When Cr2Pd in P4/nmm (at 2 GPa) is calculated with DFT-PBEsol, the density of states within about 0.2 eV of the Fermi energy is 1.103 states/eV per atom.
When CaAg5 in P6/mmm is calculated with DFT-PBEsol, the ρ0 × λ (∥ c) is 7.626 10⁻¹⁶ Ω m².
When Na2LaO6I in R-3 (-2% biaxial strain in the (11-20) plane) is calculated with DFT-r2SCAN, the computed energy band gap is 3.48 eV.
When Mo₂P₄TaW in Pmm2 is calculated with PET-MAD-S 1.6 (machine-learned potential), the lowest optical phonon frequency at Γ (imaginary shown as negative) is 113.8 cm^-1.
When AlLaNi in C2/m is calculated with MS-PBEl (remark: doubtful: it includes the strain energy of another functional's geometry), the formation energy from the elements is -0.52 eV/atom.
We ran MACE-MPA-0 (machine-learned potential) on CdS₃Se₂Zn₄ in R3m and found that its elastic stiffness c44 is 20.88 GPa, its polycrystalline Poisson's ratio ν (Hill average) is 0.315, its polycrystalline longitudinal sound velocity is 4.488 km s⁻¹, its transverse elastic wave velocity in the polycrystal is 2.331 km s⁻¹ and its Debye temperature (elastic) is 273.8 K.
When AgCu2PS4 in Pmn21 (+1.6% biaxial strain in the (001) plane) is calculated with DFT-r2SCAN, the lowest optical phonon frequency at Γ (imaginary shown as negative) is 35.86 cm^-1, the ε∞ (isotropic average) is 7.774 and the n_avg (long-wavelength limit, mean over directions) is 2.788.
When MgSSeSn in P4̄m2 is calculated with DFT-r2SCAN, the formation energy from the elements is -0.78 eV/atom.
When AsGa₂In₂P₃ in P3m1 (at the lattice parameters of In₂Al₂AsP₃) is calculated with DFT-PBEsol (remark: without LO-TO splitting), the highest Γ-point phonon frequency is 357 cm^-1.
We ran MS0 on AlBr₃Cs₂F₃Na in Fmm2 (remark: doubtful: the cell and its end members may not have kept one structure) and found that its E_mix (ref. Cs₂NaAlF₆ and Cs₂NaAlBr₆, both Fm3̄m) is 33.46 meV atom⁻¹.
When RuW2N3 in Cm is calculated with DFT-r2SCAN, the density of states within about 0.2 eV of the Fermi energy is 0.289 states/eV per atom, the Drude ħω_p (rms average over x, y and z) is 3.323 eV and the directionally averaged resistivity–mean free path product is 18.83 10⁻¹⁶ Ω m².
When AlSi₂Y₂ in Immm (ε_biax = +1% in the (001) plane) is calculated with LDA (VWN), the density of states within about 0.2 eV of the Fermi energy is 0.508 states/eV per atom.
When GeIn₂STe₂ in P3m1 is calculated with DFT-HSE06, the bulk modulus B0 is 33 GPa.
We ran rSCAN on C₂InNb₄S in P6̄m2 and found that its computed energy band gap is 0.00 eV.
We ran DFT-r2SCAN on SSeSi in Cc and found that its lowest optical phonon frequency at Γ (imaginary shown as negative) is 85.79 cm^-1, its orientation-averaged phonon thermal conductivity at room temperature is 9.175 W/mK and its mean κ_lat of the monoisotopic crystal at room temperature is 9.574 W/mK.
We ran DFT-PBEsol on YAgP in P-6m2 and found that its crystallographic density Dx is 6.508 g/cm³, its nearest-neighbor distance averaged over all atoms is 2.634 Å, its a-axis length is 4.170 Å, its cell length c is 3.858 Å and its average Ag-site bond length (3 nearest neighbors) is 2.408 Å.